Simulation summary

In the lab, unstrained MgF2 (P42/mnm) shows a band gap of 12.0 eV. rutile magnesium fluoride (-2.4% biaxial strain in the (001) plane) was studied in DFT-LDA, where its theoretical widest gap near the Fermi level equals 7.173 eV and its theoretical gap between filled and empty levels equals 7.173 eV.

Within GGA-PBEsol, N substituting for O in SrSnCO (P3m1) (1 in 9) is found to have a lattice constant a of 3.749 Å, a lattice constant c of 6.154 Å, a mean distance from the doped site to its 4 nearest neighbours of 2.265 Å and a change in volume per atom of 0.443 %.